a-InGaZnO4 cooled at a rate of 3 × 10¹² K/s, Zn atom (neighbours O at 1.82, 1.91 and 1.98 Å; nearest metal Ga at 2.78 Å; 2.32 Å from the defect) at an O vacancy (charge +2; the missing O was bonded to 1 In, 1 Ga and 1 Zn; nearest metals Ga at 2.2 Å, In at 2.3 Å, Zn at 2.3 Å, Zn at 2.7 Å and Zn at 3.2 Å)
functional: DFT-r2SCAN
remark: not checked against measurements; a learned potential made the glass; without the cell's charged background, about 0.2 eV higher per unit of positive charge; with the core hole its sign may differ
initial-state Zn 1s binding-energy shift (relative to its element's mean in the defect-free film): 0.90 eV
initial-state Zn 1s binding-energy shift (relative to the same atom without the defect): 0.84 eV

amorphous In-Ga-Zn-O (In:Ga:Zn = 5:1:6), Zn atom (bonded to 5 O; to 4 O without the defect; 2.52 Å from the defect) at interstitial H (charge -1; as a hydroxyl; nearest metals Zn at 2.4 Å, Zn at 2.5 Å, In at 2.5 Å, Zn at 2.5 Å and In at 2.9 Å)
functional: DFT-r2SCAN
remark: not checked against measurements; a learned potential made the glass; metals trap two of the electrons, and in HSE06 such forms are almost never as stable as charge +1; includes a lasting rearrangement of the glass; without the cell's charged background, about 0.2 eV higher per unit of positive charge; with the core hole its sign may differ
initial-state Zn 1s binding-energy shift (relative to its element's mean in the defect-free film): 0.13 eV
initial-state Zn 1s binding-energy shift (relative to the same atom without the defect): 0.36 eV

amorphous GaZnO_x (Ga/Zn = 1/1), Zn atom (bonded to 4 O; 3.54 Å from the defect) at an O vacancy holding two H (charge +2; as one H on metal and a hydroxyl; the missing O was bonded to 2 Ga and 1 Zn; nearest metals Ga at 1.7 Å, Ga at 2.1 Å, Zn at 2.2 Å, Zn at 3.3 Å and Zn at 3.5 Å)
functional: DFT-r2SCAN
remark: not checked against measurements; a learned potential made the glass; without the cell's charged background, about 0.2 eV higher per unit of positive charge; with the core hole its sign may differ
initial-state Zn 1s binding-energy shift (relative to its element's mean in the defect-free film): -0.09 eV
initial-state Zn 1s binding-energy shift (relative to the same atom without the defect): 0.10 eV

amorphous In-Ga-Zn-O (In:Ga:Zn = 1:1:2), Zn atom (bonded to 5 O; 3.52 Å from the defect) at an O vacancy holding one H (charge +1; as H on metal; the missing O was bonded to 2 In and 2 Zn; nearest metals Zn at 1.9 Å, In at 2.1 Å, In at 2.5 Å, Zn at 3.0 Å and Ga at 3.4 Å)
functional: DFT-r2SCAN
remark: not checked against measurements; a learned potential made the glass; without the cell's charged background, about 0.2 eV higher per unit of positive charge; with the core hole its sign may differ
initial-state Zn 1s binding-energy shift (relative to its element's mean in the defect-free film): -0.24 eV
initial-state Zn 1s binding-energy shift (relative to the same atom without the defect): 0.02 eV

amorphous InZnO_x (In/Zn = 1/2), Zn atom (bonded to 4 O; 3.45 Å from the defect) at an O vacancy holding two H (charge +2; as one H on metal and a hydroxyl; the missing O was bonded to 2 In and 2 Zn; nearest metals Zn at 1.9 Å, In at 2.0 Å, In at 2.3 Å, Zn at 3.0 Å and Zn at 3.5 Å)
functional: DFT-r2SCAN
remark: not checked against measurements; a learned potential made the glass; without the cell's charged background, about 0.2 eV higher per unit of positive charge; with the core hole its sign may differ
initial-state Zn 1s binding-energy shift (relative to its element's mean in the defect-free film): 0.26 eV
initial-state Zn 1s binding-energy shift (relative to the same atom without the defect): 0.52 eV

amorphous InZnO_x (In/Zn = 1/3), Zn atom (bonded to 5 O; 3.46 Å from the defect) at interstitial H (charge -1; as H on metal; nearest metals Zn at 1.7 Å, Zn at 1.8 Å, Zn at 2.5 Å, Zn at 2.6 Å and Zn at 3.0 Å)
functional: DFT-r2SCAN
remark: not checked against measurements; a learned potential made the glass; usually not the lowest form at this charge; includes a lasting rearrangement of the glass; without the cell's charged background, about 0.2 eV higher per unit of positive charge; with the core hole its sign may differ
initial-state Zn 1s binding-energy shift (relative to its element's mean in the defect-free film): -0.04 eV
initial-state Zn 1s binding-energy shift (relative to the same atom without the defect): 0.41 eV

amorphous In-Ga-Zn oxide (In:Ga:Zn = 1:3:6), Zn atom (bonded to 4 O; 2.96 Å from the defect) at an O vacancy holding one H (charge +1; as H on metal; the missing O was bonded to 1 In and 2 Zn; nearest metals Zn at 1.9 Å, In at 2.1 Å, Zn at 2.4 Å, Zn at 3.0 Å and Zn at 3.0 Å)
functional: DFT-r2SCAN
remark: not checked against measurements; a learned potential made the glass; without the cell's charged background, about 0.2 eV higher per unit of positive charge; with the core hole its sign may differ
initial-state Zn 1s binding-energy shift (relative to its element's mean in the defect-free film): 0.04 eV
initial-state Zn 1s binding-energy shift (relative to the same atom without the defect): 0.17 eV

amorphous In-Ga-Zn-O (In:Ga:Zn = 2:1:3), Zn atom (bonded to 4 O; to 5 O without the defect; 3.13 Å from the defect) at interstitial H (charge -1; as H on metal; nearest metals Ga at 1.6 Å, Ga at 2.0 Å, Zn at 2.6 Å, Zn at 3.1 Å and In at 3.3 Å)
functional: DFT-r2SCAN
remark: not checked against measurements; a learned potential made the glass; usually not the lowest form at this charge; without the cell's charged background, about 0.2 eV higher per unit of positive charge; with the core hole its sign may differ
initial-state Zn 1s binding-energy shift (relative to its element's mean in the defect-free film): 0.27 eV
initial-state Zn 1s binding-energy shift (relative to the same atom without the defect): 0.18 eV